DFT-r2SCAN gives 121Sb Mössbauer spectroscopy of Ca4Mn3SbO12 [P-1] an isomer shift against InSb (Sb) of 8.16 mm/s, a quadrupole coupling (Sb) of 0.42 mm/s, a field gradient Vzz (Sb) of -0.97 ×10²¹ V/m² and a field gradient's asymmetry (Sb) of 0.83.
DFT-r2SCAN predicts that 121Sb Mössbauer spectroscopy of Pd7SnSb2As2 [I4/mmm] has an isomer shift against InSb (Sb) of -1.69 mm/s, a quadrupole coupling (Sb) of 3.61 mm/s, a field gradient Vzz (Sb) of -8.22 ×10²¹ V/m² and a field gradient's asymmetry (Sb) of 0.00.
DFT-r2SCAN predicts that 121Sb Mössbauer spectroscopy of Ac2SbH3 [C2/m] has an isomer shift against InSb (Sb) of 1.29 mm/s, a quadrupole coupling (Sb) of -2.16 mm/s, a field gradient Vzz (Sb) of 4.92 ×10²¹ V/m² and a field gradient's asymmetry (Sb) of 0.23.
r2SCAN+rVV10 gives 121Sb Mössbauer spectroscopy of ZnSnSb2 [P-4m2] an isomer shift against InSb (Sb) of 0.06 mm/s, a quadrupole coupling (Sb) of 11.92 mm/s, a field gradient Vzz (Sb) of -27.2 ×10²¹ V/m² and a field gradient's asymmetry (Sb) of 0.56.
DFT-r2SCAN predicts that 121Sb Mössbauer spectroscopy of Y2Sn3Sb [I41/amd] has an isomer shift against InSb (Sb) of -0.28 mm/s, a quadrupole coupling (Sb) of 10.27 mm/s, a field gradient Vzz (Sb) of -23.4 ×10²¹ V/m² and a field gradient's asymmetry (Sb) of 0.00.
r2SCAN+rVV10 predicts that 121Sb Mössbauer spectroscopy of BaAg2SbCl8 [P-1] has an isomer shift against InSb (Sb) of -6.78 mm/s, a quadrupole coupling (Sb) of -1.76 mm/s, a field gradient Vzz (Sb) of 4.01 ×10²¹ V/m² and a field gradient's asymmetry (Sb) of 0.48.
r2SCAN+rVV10 gives 121Sb Mössbauer spectroscopy of BaBi3Sb [P-1] an isomer shift against InSb (Sb) of -1.51 mm/s, a quadrupole coupling (Sb) of 16.03 mm/s, a field gradient Vzz (Sb) of -36.6 ×10²¹ V/m² and a field gradient's asymmetry (Sb) of 0.35.
r2SCAN+rVV10 gives 121Sb Mössbauer spectroscopy of MnSbF2 [R-3m] an isomer shift against InSb (Sb) of -4.09 mm/s.
r2SCAN+rVV10 predicts that 121Sb Mössbauer spectroscopy of Fr4K2BiSb [P-6m2] has an isomer shift against InSb (Sb) of 0.66 mm/s, a quadrupole coupling (Sb) of -0.91 mm/s, a field gradient Vzz (Sb) of 2.08 ×10²¹ V/m² and a field gradient's asymmetry (Sb) of 0.00.
r2SCAN+rVV10 gives the 121Sb Mössbauer spectrum of SmSbTe [P4/nmm] an isomer shift against InSb (Sb) of -1.06 mm/s, a quadrupole coupling (Sb) of 19.25 mm/s, a field gradient Vzz (Sb) of -43.9 ×10²¹ V/m² and a field gradient's asymmetry (Sb) of 0.00.
r2SCAN+rVV10 gives 121Sb Mössbauer spectroscopy of Ba2AlSbTe5 [Cmc21] an isomer shift against InSb (Sb) of -6.71 mm/s, a quadrupole coupling (Sb) of 3.57 mm/s, a field gradient Vzz (Sb) of -8.15 ×10²¹ V/m² and a field gradient's asymmetry (Sb) of 0.14.
r2SCAN+rVV10 gives 121Sb Mössbauer spectroscopy of AcPdSb [P63/mmc] an isomer shift against InSb (Sb) of 1.95 mm/s, a quadrupole coupling (Sb) of 4.38 mm/s, a field gradient Vzz (Sb) of -10.0 ×10²¹ V/m² and a field gradient's asymmetry (Sb) of 0.00.